ordered In0.5Sc0.5N [P3m1] by DFT (PBE) -> calculated electronic band gap 1.38 eV
ReCoGe2 [P21] by DFT (PBEsol) -> cell volume per atom 13.5 Å^3/atom
HfZr2SiO8 [I-4], at a pressure of 20 GPa by GLLB-SC (remark: doubtful) -> hole eff. mass (directional harmonic avg.) 2.419 m_0
In2AlGaO6 [R3], -2% biaxial strain parallel to (0001) by DFT (PBE) -> static dielectric constant ε_0 13.7
CsLaCl4 [R-3m], at a pressure of 4.5 GPa by DFT (PBEsol) -> softest optical mode frequency at q = 0 (negative if unstable) 49.73 1/cm
K6ZnTe4 [P63mc], +2% biaxial strain in the (0001) plane by DFT (PBE) -> lattice constant a 11.20 Å, unit-cell parameter c 8.292 Å, crystallographic density D_x 2.986 g/cm^3, average nearest-neighbor distance 3.194 Å, minimum distance from Zn to its nearest neighbors 2.742 Å, largest Zn–ligand distance in the first coordination shell 2.782 Å
Zn5In3 [P3m1] by PET-OMat-S (machine-learned potential) (remark: doubtful: it relaxed to a cell whose proportions differ from the given one's by over 8%; without LO-TO splitting) -> ω_max(Γ) 179 1/cm
CoNi2GeAl2 [P4mm], +2.4% axial strain in the [110] direction by WC -> calculated electronic band gap 0.00 eV